Calculated properties

binary-encounter-Bethe (BEB) theory on G0W0 levels//ωB97X-D3(BJ) gives gaseous Fe(O2CH)2 (name: bis(formato)iron) (remark: not checked against measurements) a total EI cross section (10 eV) of 0.0109 Å², a total EI cross section (12 eV) of 0.117 Å², a total EI cross section (15 eV) of 1.08 Å², a total EI cross section (20 eV) of 3.32 Å², a total EI cross section (30 eV) of 7.27 Å² and a total EI cross section (50 eV) of 11.3 Å².
binary-encounter-Bethe (BEB) theory on G0W0 levels//ωB97X-D3(BJ) gives gaseous VCl2 (name: vanadium dichloride) (remark: not checked against measurements) a total EI cross section (10 eV) of 0.0111 Å², a total EI cross section (12 eV) of 0.180 Å², a total EI cross section (15 eV) of 1.84 Å², a total EI cross section (20 eV) of 4.47 Å², a total EI cross section (30 eV) of 7.72 Å² and a total EI cross section (50 eV) of 10.2 Å².
binary-encounter-Bethe (BEB) theory on G0W0 levels//ωB97X-D3(BJ) predicts that gaseous Ta(NEt)I3 (name: (ethylimido)triiodotantalum) (remark: not checked against measurements) has a total EI cross section (10 eV) of 0.346 Å², a total EI cross section (12 eV) of 2.80 Å², a total EI cross section (15 eV) of 7.87 Å², a total EI cross section (20 eV) of 15.0 Å², a total EI cross section (30 eV) of 23.6 Å² and a total EI cross section (50 eV) of 28.8 Å².
binary-encounter-Bethe (BEB) theory on G0W0 levels//ωB97X-D3(BJ) gives gaseous Ge(OEt)3 (name: triethoxogermanium) (remark: not checked against measurements) a total EI cross section (10 eV) of 0.132 Å², a total EI cross section (12 eV) of 0.767 Å², a total EI cross section (15 eV) of 3.11 Å², a total EI cross section (20 eV) of 8.74 Å², a total EI cross section (30 eV) of 17.3 Å² and a total EI cross section (50 eV) of 24.6 Å².
binary-encounter-Bethe (BEB) theory on G0W0 levels//ωB97X-D3(BJ) predicts that gaseous SiF2(OtBu) (name: (tert-butoxo)difluorosilicon) (remark: not checked against measurements) has a total EI cross section (10 eV) of 0.0474 Å², a total EI cross section (12 eV) of 0.239 Å², a total EI cross section (15 eV) of 1.23 Å², a total EI cross section (20 eV) of 4.56 Å², a total EI cross section (30 eV) of 10.2 Å² and a total EI cross section (50 eV) of 15.5 Å².
binary-encounter-Bethe (BEB) theory on G0W0 levels//ωB97X-D3(BJ) gives gaseous InCl(OEt) (name: chloro(ethoxo)indium) (remark: not checked against measurements) a total EI cross section (10 eV) of 0.120 Å², a total EI cross section (12 eV) of 0.723 Å², a total EI cross section (15 eV) of 2.51 Å², a total EI cross section (20 eV) of 5.86 Å², a total EI cross section (30 eV) of 10.5 Å² and a total EI cross section (50 eV) of 14.5 Å².
binary-encounter-Bethe (BEB) theory on G0W0 levels//ωB97X-D3(BJ) gives gaseous InCl(NMe2) (name: chloro(dimethylamido)indium) (remark: not checked against measurements) a total EI cross section (10 eV) of 0.363 Å², a total EI cross section (12 eV) of 1.55 Å², a total EI cross section (15 eV) of 3.67 Å², a total EI cross section (20 eV) of 7.25 Å², a total EI cross section (30 eV) of 12.2 Å² and a total EI cross section (50 eV) of 16.2 Å².
binary-encounter-Bethe (BEB) theory on G0W0 levels//ωB97X-D3(BJ) predicts that gaseous PCl2(NEtMe) (name: dichloro(ethylmethylamino)phosphine) (remark: not checked against measurements) has a total EI cross section (10 eV) of 0.0728 Å², a total EI cross section (12 eV) of 0.775 Å², a total EI cross section (15 eV) of 3.07 Å², a total EI cross section (20 eV) of 7.99 Å², a total EI cross section (30 eV) of 14.9 Å² and a total EI cross section (50 eV) of 20.4 Å².
binary-encounter-Bethe (BEB) theory on G0W0 levels//ωB97X-D3(BJ) gives gaseous InCl(NMe3) (name: chloro(trimethylamine)indium) (remark: not checked against measurements) a total EI cross section (10 eV) of 0.437 Å², a total EI cross section (12 eV) of 1.70 Å², a total EI cross section (15 eV) of 3.95 Å², a total EI cross section (20 eV) of 8.21 Å², a total EI cross section (30 eV) of 14.2 Å² and a total EI cross section (50 eV) of 19.0 Å².
binary-encounter-Bethe (BEB) theory on Hartree-Fock orbitals with an ωB97M-V threshold predicts that gaseous MoMeF2 (name: difluoro(methyl)molybdenum) (remark: not checked against measurements) has a total EI cross section (10 eV) of 0.0573 Å² and a total EI cross section (12 eV) of 0.249 Å².
binary-encounter-Bethe (BEB) theory on G0W0 levels//ωB97X-D3(BJ) predicts that gaseous CH2SiMe3 (name: trimethylsilylmethyl radical) (remark: not checked against measurements) has a total EI cross section (10 eV) of 0.0898 Å², a total EI cross section (12 eV) of 0.551 Å², a total EI cross section (15 eV) of 2.15 Å², a total EI cross section (20 eV) of 6.10 Å², a total EI cross section (30 eV) of 11.5 Å² and a total EI cross section (50 eV) of 15.5 Å².
binary-encounter-Bethe (BEB) theory on G0W0 levels//ωB97X-D3(BJ) predicts that gaseous Sc(OEt)3 (name: triethoxoscandium) (remark: not checked against measurements) has a total EI cross section (10 eV) of 0.0492 Å², a total EI cross section (12 eV) of 1.12 Å², a total EI cross section (15 eV) of 3.67 Å², a total EI cross section (20 eV) of 9.56 Å², a total EI cross section (30 eV) of 18.2 Å² and a total EI cross section (50 eV) of 25.5 Å².